Computed values

We ran MACE-MPA-0 (machine-learned potential) on CoNi₂B [Cmcm] and found that its arithmetic mean of the Voigt and Reuss shear moduli is 80.00 GPa, its E_VRH is 213.8 GPa, its isotropic Poisson ratio (VRH) is 0.337, its longitudinal sound velocity vl (polycrystalline) is 6.247 km/s, its isotropic aggregate VS is 3.100 km/s and its θD from elastic constants is 492.0 K.